Computed values

| Formula | Case | Theory | Remark | Elastic modulus C44 [GPa] | Elastic modulus C55 [GPa] | Elastic modulus C66 [GPa] |
|---|---|---|---|---|---|---|
| Pca21-phase Hf₀.₅Zr₀.₅O₂ doped with 6.25% La and 6.25% Y (cation-site basis) and containing 3.12% compensating O vacancies (O-site basis) | stress-free, one Hf₁₄Zr₁₄La₂Y₂O₆₂ SQS, monodomain, 1 = long axis, 3 = polarization direction with fluorite as the nonpolar reference | r²SCAN+rVV10 | not checked against measurements | 75 | 67 | 97 |